| Formula | Symmetry | Method | Result |
|---|---|---|---|
| ZnAl3 | Pm-3m | r2SCAN meta-GGA | Zn–Al nearest-neighbor distance 2.81 Å |
| GdPSSe3 | P-1, #2 | r²SCAN+rVV10 | P–S nearest-neighbor distance 2.07 Å; P–Se nearest-neighbor distance 2.16 Å; Gd–S nearest-neighbor distance 2.84 Å |
| Fe2MnPt | I4/mmm, #139 | r2SCAN meta-GGA | shortest Fe–Fe bond length 2.59 Å; Mn–Pt nearest-neighbor distance 2.59 Å |
| O24P6Ti3V2W | R3, #146 | r²SCAN+U | P–O nearest-neighbor distance 1.50 Å; Ti–O nearest-neighbor distance 1.87 Å; W–O nearest-neighbor distance 2.07 Å; V–O nearest-neighbor distance 2.16 Å |
| BiK3Pu2Se6 | C2/m, #12 | r²SCAN+rVV10 | Pu–Se nearest-neighbor distance 2.94 Å; Bi–Se nearest-neighbor distance 2.96 Å; K–Se nearest-neighbor distance 3.28 Å |
| GaSbTi6 | Pm-3, #200 | r2SCAN meta-GGA | shortest Ti–Ti bond length 2.52 Å; Ti–Ga nearest-neighbor distance 2.86 Å; Ti–Sb nearest-neighbor distance 2.89 Å |
| Al3La3RhSi2 | P-62m, #189 | r2SCAN meta-GGA | Rh–Al nearest-neighbor distance 2.73 Å; Al–Si nearest-neighbor distance 2.89 Å; La–Rh nearest-neighbor distance 2.97 Å |
| Ti4SiC2As | P-6m2 | r2SCAN meta-GGA | Ti–C nearest-neighbor distance 2.14 Å; Ti–As nearest-neighbor distance 2.60 Å; Ti–Si nearest-neighbor distance 2.69 Å |
| C15H18ClNO4S | P2_1, #4 | r²SCAN+rVV10 | H–O nearest-neighbor distance 1.01 Å; C–H nearest-neighbor distance 1.08 Å; C–O nearest-neighbor distance 1.21 Å; C–N nearest-neighbor distance 1.35 Å; shortest C–C bond length 1.39 Å; C–Cl nearest-neighbor distance 1.74 Å |
| Ni5Sr | P6/mmm, #191 | r2SCAN meta-GGA | shortest Ni–Ni bond length 2.42 Å; Sr–Ni nearest-neighbor distance 2.90 Å |
| YSF | R-3m | r2SCAN meta-GGA | Y–F nearest-neighbor distance 2.33 Å; Y–S nearest-neighbor distance 2.73 Å |
| BaCl6MnTl2 | P2_1/c, #14 | r²SCAN+U+rVV10 | Mn–Cl nearest-neighbor distance 2.54 Å; Ba–Cl nearest-neighbor distance 3.02 Å; Tl–Cl nearest-neighbor distance 3.09 Å |